First-principles data

YHg [#221], (110) surface plane | r²SCAN | workfunction: 3.6 eV
YPd<sub>2</sub>Ge<sub>2</sub> [#139], (112) surface plane | r²SCAN | workfunction: 4.4 eV
ZrNbRu<sub>2</sub> [#225], (111) surface plane | r²SCAN | workfunction: 3.2 eV
B2 RhGa [Pm-3m], (211) surface | r²SCAN | workfunction: 4.5 eV
L12 YTl<sub>3</sub>, (111) surface plane | r²SCAN | workfunction: 3.8 eV
D022 TiAl<sub>3</sub> [#139], (101) surface plane | r²SCAN | workfunction: 4.4 eV
La<sub>3</sub>Sb [#221], (221) surface plane | r²SCAN | workfunction: 2.6 eV
C14 YOs<sub>2</sub>, (0001) surface plane | r²SCAN | workfunction: 2.6 eV
CoPdP [#129], (111) surface plane, NSP calculation | r²SCAN | workfunction: 5.0 eV
YRu [#221], (110) surface plane | r²SCAN | workfunction: 3.8 eV
Nb<sub>4</sub>Al [#139], (103) surface plane | r²SCAN | workfunction: 4.0 eV
delta-Ni<sub>2</sub>Al<sub>3</sub> [#164], (01-11) surface plane, NSP calculation | r²SCAN | workfunction: 4.4 eV